Computed values

We ran HSE06@PBE on a two-dimensional structure of BiSbSeTe2 (R3m, no. 160) (1L) and found that its computed E_g is 1.1 eV.

When a two-dimensional structure of Mo2S3Te (P21/m, no. 11) (2 monolayers) is calculated with HSE06 hybrid DFT, the electron affinity (EA) is 4.6 eV.

When the (110) facet of rock salt NaI (6.8 Å thick) is calculated with DFT (PBE) (remark: doubtful: it includes the strain energy of another functional's geometry), the surface energy σ is 0.2 J m⁻².

We ran DFT (PBEsol) on the (010) facet of Ge2BiSbTe5 (Cm, no. 8) (12.1 Å thick) and found that its ionisation energy is 4.6 eV.

We ran DFT (PBE) on In2Ga2AsSb3 (R3m, no. 160) and found that its density of states within about 0.4 eV of the Fermi energy is 0.094 states/eV per atom.

We ran DFT (PBEsol) on the (11-20) facet of LiAlS2 (P3m1, no. 156) (11.3 Å thick) and found that its average nearest-neighbor distance is 2.234 Å, its film thickness t from the outermost nuclear positions is 10.50 Å and its shortest interatomic distance is 2.109 Å.

When Li substituting for Zn (next to 3 S and 1 Se) in Zn2SSe (P3m1) (1 in 18) is calculated with DFT (PBEsol), the lattice constant a is 3.865 Å, the lattice parameter c is 6.408 Å, the doped-site bond distance d_avg, averaged over the 4 nearest neighbours is 2.410 Å and the volumetric strain based on volume per atom is -0.180 %.

When the (100) facet of α-CdSO4 (Pmn21, no. 31) (9.8 Å thick) is calculated with DFT (PBEsol), the ionisation energy is 7.6 eV.